When Al2In3As2P3 (Imm2, orthorhombic) is calculated with DFT-LDA, the formation energy is -0.34 eV per atom.